DFT results

carbon-depositing step CC(C)O* → CCO* + C* on the (110) face of molybdenum by harmonic transition-state theory on r²SCAN+rVV10//rev-vdW-DF2 (remark: the same calculation in rev-vdW-DF2 missed its lab check on barriers) => log10 of the rate constant of the forward reaction in s⁻¹ at 200 °C 5.7, log10 of the rate constant of the forward reaction in s⁻¹ at 300 °C 7.2, log10 of the rate constant of the forward reaction in s⁻¹ at 400 °C 8.3, 300 °C reverse rate constant per site at unit coverages, log10(k/s⁻¹) -0.3
reaction cyclo[CH(CH(CH3)2)CH2CH2CH(CH3)CH2CH2]* → cyclo[C(CH(CH3)2)CH2CH2CH(CH3)CH2CH2]* + H* on Ru(10-15) by harmonic transition-state theory on rev-vdW-DF2 (remark: this method missed its lab check on barriers) => log10 of the rate constant of the forward reaction in s⁻¹ at 200 °C 6.9, log10 of the rate constant of the forward reaction in s⁻¹ at 300 °C 7.9, log10 of the rate constant of the forward reaction in s⁻¹ at 400 °C 8.6, 300 °C reverse rate constant per site at unit coverages, log10(k/s⁻¹) 5.0, log10 of the reaction probability per gas-surface collision at 300 °C 0.0
the reaction RhI3* → RhI2* + I* on Rh(111) by harmonic transition-state theory on rev-vdW-DF2 (remark: this method missed its lab check on barriers) => log10 of the rate constant of the forward reaction in s⁻¹ at 200 °C 10.0, log10 of the rate constant of the forward reaction in s⁻¹ at 300 °C 10.5, log10 of the rate constant of the forward reaction in s⁻¹ at 400 °C 10.8, 300 °C reverse rate constant per site at unit coverages, log10(k/s⁻¹) 10.3, log10 of the reaction probability per gas-surface collision at 300 °C 0.0
the reaction cyclo[CCH2CH2CHCCH2CH2CH]* + O* → cyclo[CCH2CH2CHCCHCH2CH]* + OH* on Ir(111) by harmonic transition-state theory on optB88-vdW//rev-vdW-DF2 (remark: the same calculation in rev-vdW-DF2 missed its lab check on barriers) => log10 of the forward rate coefficient in s⁻¹ per surface site at 200 °C, for unit coverages of the reactants 1.0, log10 of the forward rate coefficient in s⁻¹ per surface site at 300 °C, for unit coverages of the reactants 3.2, log10 of the forward rate coefficient in s⁻¹ per surface site at 400 °C, for unit coverages of the reactants 4.7, 300 °C reverse rate constant per site at unit coverages, log10(k/s⁻¹) 2.3